compound & space group & case & functional & result \\
\hline
monoclinic AlInS$_2$Se & Cc, No. 9 & - & HSE & calculated band gap E$_g$ 2.86 eV \\
cubic ordered GaSb$_{0.875}$P$_{0.125}$ & F$\bar{4}$3m, No. 216 & - & GGA-PBEsol & isotropic average of the lattice thermal conductivity tensor at 300 K 17.13 W/(m·K); directionally averaged lattice thermal conductivity at 300 K without isotope scattering 17.44 W/(m·K) \\
trigonal ordered ZnS$_{0.8}$Te$_{0.2}$ & P3m1, No. 156 & under uniaxial strain of -1% in the [1$\bar{1}$00] direction & HSE & calculated lowest direct bandgap 1.031 eV; E(ε) − E(0) 0.583 meV per atom; uniaxial normal stress (compression negative) -0.861 GPa \\
rhombohedral H$_4$GeNCl$_3$ & R3, No. 146 & 2 GPa & evGW@r2SCAN & calculated lowest direct bandgap 2.859 eV \\